Simulation summary

[HSE06] ZB InP, P interstitial, charge +2, spin 1/2, about C3v symmetry, nucleus: P with 3 P at 2.34 Å and 3 In at 2.91 Å, part of the defect and with the most spin (remark: this charge is never the stable one; the isotropic part lacks core polarization): A_iso(³¹P) = 494 MHz, ³¹P anisotropic hyperfine coupling constant b (A∥ = a + 2b) = 183 MHz
[HSE06] zinc-blende GaP [F-43m], phosphorus–gallium divacancy, charge +2, spin 1, about Cs symmetry, nucleus: P with 3 Ga at 2.35 to 2.36 Å, with the most spin (remark: the isotropic part lacks core polarization): A_iso(³¹P) = 233 MHz, ³¹P anisotropic hyperfine coupling constant b (A∥ = a + 2b) = 92.9 MHz
[HSE06] β-Si3N4 [P63/m], P atom occupying a Si lattice site next to a P atom occupying a Si lattice site, charge -1, spin 1/2, about C1 symmetry, nucleus: P with 2 N at 1.73 to 1.76 Å, part of the defect and with the most spin (remark: this charge is never the stable one; the isotropic part lacks core polarization): A_iso(³¹P) = 328 MHz, ³¹P anisotropic hyperfine coupling constant b (A∥ = a + 2b) = 263 MHz
[DD-PBE0 on HSE06 geometries] low quartz (SiO2), P atom occupying a Si lattice site next to an As atom occupying a Si lattice site, charge +1, spin 1/2, about C1 symmetry, nucleus: P with 4 O at 1.52 to 1.54 Å, part of the defect, 3.14 Å from the atom with the most spin (remark: this charge is never the stable one; the isotropic part lacks core polarization): A_iso(³¹P) = -10.9 MHz, ³¹P anisotropic hyperfine coupling constant b (A∥ = a + 2b) = 5.20 MHz
[r2SCAN on HSE06 geometries] wurtzite GaN [P63mc], interstitial F atom next to a P atom occupying a N lattice site, charge 0, spin 1/2, about Cs symmetry, nucleus: P with 1 F at 2.07 Å and 4 Ga at 2.25 to 2.35 Å, part of the defect and with the most spin (remark: this charge is never the stable one; the isotropic part lacks core polarization): A_iso(³¹P) = 254 MHz, ³¹P anisotropic hyperfine coupling constant b (A∥ = a + 2b) = 160 MHz
[DD-PBE0 on HSE06 geometries] 4H-SiC [P63mc], P on Si's site next to interstitial O, 4H polytype, charge 0, spin 1/2, on the hexagonal site of Si, about Cs symmetry, nucleus: P with 1 O at 1.59 Å and 3 C at 1.81 to 1.83 Å, part of the defect and with the most spin (remark: this charge is never the stable one; the isotropic part lacks core polarization): A_iso(³¹P) = 457 MHz, ³¹P anisotropic hyperfine coupling constant b (A∥ = a + 2b) = 86.5 MHz
[PBEsol on HSE06 geometries] zinc-blende SiGe [F-43m], Si vacancy next to a P atom occupying a Ge lattice site, an ordered alloy, charge -2, spin 1/2, about Cs symmetry, nucleus: P with 3 Si at 2.30 Å, part of the defect, 3.66 Å from the atom with the most spin (remark: the isotropic part lacks core polarization; in a test radical the isotropic part was over 25% off the all-electron value): A_iso(³¹P) = -5.02 MHz, ³¹P anisotropic hyperfine coupling constant b (A∥ = a + 2b) = -0.71 MHz